crystal	space group	method	calculated band gap [eV]
AuCuS	Fd-3m	r2SCAN	1.78
TlVTeO5	Cc	r2SCAN+rVV10	2.57